Simulation summary

With HSE06, we obtain for the (10-10) surface of Rh2NiZn3 (space group P-3m1) (3.6 Å film) a near-Fermi-level density of states (DOS, window half-width ≈ 0.2 eV) of 0.368 states/eV per atom.